First-principles data

We ran r²SCAN+U on cubic Rb2LiUBr6 (Fm-3m, No. 225) and found that its mean electron effective mass is 2.90 electron masses.
We ran r²SCAN+U on triclinic Mn2FeAlO6 (P1, No. 1) and found that its mean electron effective mass is 1.80 electron masses.
We ran r²SCAN+rVV10 on orthorhombic USnTe4 (Cmc21, No. 36) and found that its mean electron effective mass is 4.50 electron masses.
We ran r2SCAN on triclinic Y4Zr3O12 (P-1, No. 2) and found that its mean electron effective mass is 7.20 electron masses.
We ran r²SCAN+U on CsMnPO4 (Pna21) and found that its mean electron effective mass is 0.48 electron masses.
When LiTlMnCl6 (P312) is calculated with r²SCAN+U+rVV10, the mean electron effective mass is 0.44 electron masses.
When triclinic Ag2PdSnF8 (P-1, No. 2) is calculated with r2SCAN, the mean electron effective mass is 4.30 electron masses.
We ran r²SCAN+U+rVV10 on Cs2Tl2MnCl6 (C2/m) and found that its mean electron effective mass is 0.86 electron masses.
When monoclinic K2NaBP2 (C2/m, No. 12) is calculated with r²SCAN+rVV10, the mean electron effective mass is 1.50 electron masses.
When NiAs-type BaO (P63/mmc) is calculated with r2SCAN, the mean electron effective mass is 0.58 electron masses. Experimentally, BaO (phase not stated) has an electron mass of 0.86 m_e (500 to 700 K, polaron, Hall mobility).
When monoclinic PdTcI6 (C2/m, No. 12) is calculated with r²SCAN+rVV10, the mean electron effective mass is 1.20 electron masses.
We ran r²SCAN+rVV10 on tetragonal LiIn3As2Se2 (P-4m2, No. 115) and found that its mean electron effective mass is 0.09 electron masses.